{"formula": "electron-attachment-induced fragmentation of gaseous Au(PF₃) into PF₃⁻ and a neutral gold atom", "xc": "ωB97M-V//ωB97X-D3(BJ)", "remark": "not checked against measurements", "thermochemical threshold energy at 0 K [eV]": 0.98}
{"formula": "gas-phase ion-pair formation e⁻ + AcOMe → CH3OC(O)CH2⁺ (rearranged) + H⁻ + e⁻", "case": "parent molecule: methyl acetate", "xc": "r²SCAN-D4//ωB97X-D3(BJ)", "remark": "not checked against measurements", "thermochemical threshold energy at 0 K [eV]": 11.84}
{"formula": "gas-phase reaction e + InCl₃(OH₂) → InCl₂(OH₂) + Cl⁺ + 2e", "xc": "CCSD(T)//ωB97X-D3(BJ)", "remark": "not checked against measurements", "thermochemical threshold energy at 0 K [eV]": 16.77}
{"formula": "gas-phase reaction e + IrH₂F₂ → IrHF₂ + H⁺ + 2e", "xc": "B2GP-PLYP-D3(BJ)//ωB97X-D3(BJ)", "remark": "not checked against measurements", "thermochemical threshold energy at 0 K [eV]": 16.08}
{"formula": "gas-phase dissociative ionization e⁻ + GeH3(vinyl) → GeH2(vinyl) + H⁺ + 2 e⁻", "xc": "PBE0-D3(BJ)//ωB97X-D3(BJ)", "remark": "not checked against measurements", "thermochemical threshold energy at 0 K [eV]": 17.00}
{"formula": "gas-phase reaction e + WOCl₂ → WOCl + Cl⁺ + 2e", "xc": "CCSD(T)//ωB97X-D3(BJ)", "remark": "not checked against measurements; some of this molecule's thresholds have a large triples correction; a ground state's spin is unsure", "thermochemical threshold energy at 0 K [eV]": 17.48}
{"formula": "gas-phase dissociative electron attachment e⁻ + ZnEt(NHMe) → ZnEt⁻ + NHMe", "xc": "ωB97M-V//ωB97X-D3(BJ)", "remark": "not checked against measurements", "thermochemical threshold energy at 0 K [eV]": 2.40}
{"formula": "dissociative ionization of gaseous InH(NH₂) to InH⁺ + NH₂ + 2e⁻ by electron impact", "xc": "B2GP-PLYP-D3(BJ)//ωB97X-D3(BJ)", "remark": "not checked against measurements", "thermochemical threshold energy at 0 K [eV]": 9.56}
{"formula": "the gas-phase dissociative ionization e⁻ + Sn(allyl) → Sn + allyl⁺ + 2 e⁻", "xc": "B2GP-PLYP-D3(BJ)//ωB97X-D3(BJ)", "remark": "not checked against measurements; an atom's spin-orbit lowering may be too small", "thermochemical threshold energy at 0 K [eV]": 10.08}
{"formula": "the gas-phase dissociative ionization e⁻ + InMe2(SiCl3) → InMe(SiCl3) + CH3⁺ + 2 e⁻", "xc": "PBE0-D3(BJ)//ωB97X-D3(BJ)", "remark": "not checked against measurements", "thermochemical threshold energy at 0 K [eV]": 12.56}
{"formula": "gas-phase dissociative electron attachment e⁻ + SiMeBr → SiMe⁻ + Br", "xc": "r²SCAN-D4//ωB97X-D3(BJ)", "remark": "not checked against measurements", "thermochemical threshold energy at 0 K [eV]": 2.86}
{"formula": "the gas-phase dissociative electron attachment e⁻ + Hf(MeCp)(NMe2)2 → Hf(MeCp)(NMe2)⁻ + NMe2", "xc": "r²SCAN-D4//ωB97X-D3(BJ)", "remark": "not checked against measurements", "thermochemical threshold energy at 0 K [eV]": 3.54}